DFT results

Calculations on a polar o-phase (Pca21) Hf0.5Zr0.5O2 (111) film with 6 layers of metal ions and vacuum on both sides (polar axis c, Hf and Zr in alternate planes, with 1 × (OH⁻ added on the positive face and H⁺ added on the negative face), doped with 2 La for Hf and 1 O vacancy per 45 Å² cell, dopants in the outermost cation layer at the polarization's negative face) with LDA on r²SCAN+rVV10 geometries (remark: the same calculation in r2SCAN+rVV10 missed its lab check; the doped film is only metastable with the dopants in the middle) yield a segregation energy from the film's middle (negative if favorable) of -1.015 eV per La. With LDA on r²SCAN+rVV10 geometries, we obtain for a polar o-phase (Pca21) ZrO2 (010) film with 6 layers of metal ions and vacuum on both sides (polar axis c, 2×1 cell, bare, doped with 1 La for Zr and 1 interstitial H per 54 Å² cell, dopants in the outermost cation layer) (remark: the same calculation in r2SCAN+rVV10 missed its lab check; the doped film is only metastable with the dopants in the middle) a segregation energy from the film's middle (negative if favorable) of -1.503 eV per La. Calculations on a freestanding (-111)-oriented monoclinic HfO2 (P21/c) thin film with a thickness of 6 cation layers (with 2 H2O taken up on each face, doped with 1 La for Hf and 1 interstitial H per 44 Å² cell, dopants in the second cation layer) with r²SCAN on r²SCAN+rVV10 geometries (remark: the same calculation in r2SCAN+rVV10 missed its lab check) yield a segregation energy from the film's middle (negative if favorable) of -0.046 eV per La.